{"formula": "CoGe4Hf4Ni3", "sg": "I-42m", "case": "-1% biaxial strain in the (001) plane", "xc": "GGA-PBEsol", "V/N [Å3/atom]": 14.8}